{"compound": "diamond (C)", "system": "Mo_{C}, charge 0, spin 1, about Td symmetry, nucleus: C with 4 C at 1.54 to 1.56 Å, 2.96 Å from the atom with the most spin, mean of 12 alike", "method": "r2SCAN on HSE06 geometries", "remark": "in a test radical the isotropic part was over 25% off the all-electron value", "isotropic ¹³C hyperfine coupling a [MHz]": -0.22, "axial ¹³C hyperfine coupling b (A∥ = a + 2b) [MHz]": 0.68}
{"compound": "4H-SiC", "space_group": "#186", "system": "Be_{Si}, 4H polytype, charge -1, spin 1/2, on the hexagonal site of Si, about Cs symmetry, nucleus: C with 1 Be at 1.83 Å and 3 Si at 1.84 to 1.85 Å, 3.23 Å from the atom with the most spin", "method": "DD-PBE0 on HSE06 geometries", "isotropic ¹³C hyperfine coupling a [MHz]": 6.33, "axial ¹³C hyperfine coupling b (A∥ = a + 2b) [MHz]": 3.54, "net spin on the atom (in its Voronoi cell) [electrons]": 0.031}